First-principles data

crystal  case  method  remark  highest-frequency Γ mode without LO–TO splitting [1/cm]
SbAlSe2Te  sheet, on the lattice of SbScSe2Te  PBEsol  without LO-TO splitting  312